Simulation summary

With PET-OMat-S (machine-learned potential), we obtain for CuIr (P4mm, #99) an elastic constant C44 of 115.5 GPa, a Poisson's ratio (Hill average) of 0.303, a longitudinal speed of sound in a polycrystal of 4.634 km/s, a transverse speed of sound in a polycrystal of 2.464 km/s and an elastic Debye temperature of 345.6 K.

With r2SCAN, we obtain for Ti2Ru2CN (Pm, #6) a density of 7.656 g/cm³, a mean distance to the nearest neighbour of 2.043 Å, a lattice constant a of 4.716 Å, a lattice constant b of 3.013 Å, a lattice constant c of 4.944 Å and a β of the conventional cell of 90.25 °.

With HSE06, we obtain for RuSi (Pnma) (remark: doubtful: it includes the strain energy of another functional's geometry) an energy relative to the CsCl type structure of 115.6 meV/atom.

Calculations on Al3Ga4PAs6 (R3m, #160) (uniaxial strain ε = -1.5% along [0001]) with PBEsol yield a volume of 22.2 Å³/atom.

Calculations on GaIn2N3 (P3m1, #156) with r2SCAN yield a volume of 14.2 Å³/atom.

With HSE06, we obtain for Ag3CuTi2 (P-6m2, #187) a longitudinal speed of sound in a polycrystal of 4.547 km/s, a transverse speed of sound in a polycrystal of 2.208 km/s and an elastic Debye temperature of 292.1 K.

Calculations on AlZn3Ni4 (I4/mmm, #139) (cell parameters taken from Pt4Zn3Al) with PBEsol yield a density of states within about 0.2 eV of the Fermi level of 0.463 states/eV per atom.

With BEEF-vdW, we obtain for YLaMg (I4mm, #107) a mean Fermi velocity of 2.057 10⁵ m/s.

With vdW-DF2, we obtain for SrLiNaSiO4 (I-4, #82) ((001) in-plane biaxial strain of -1%) a volume of 12.6 Å³/atom.

With PBEsol, we obtain for sodium cyanide (Pnma, #62) a volume of 26.4 Å³/atom.

Calculations on TaAsO5 (P4/nmm, #129) (uniaxial strain ε = -2.4% along [110]) with PET-OMAD-S (machine-learned potential) yield an energy relative to the unstrained cell of 3.410 meV/atom and a uniaxial stress, positive in tension of -3.431 GPa.

Calculations on ScAgPb (F-43m) with PET-MAD-S 1.6 (machine-learned potential) (remark: without LO-TO splitting) yield a top optical phonon of 188 cm-1.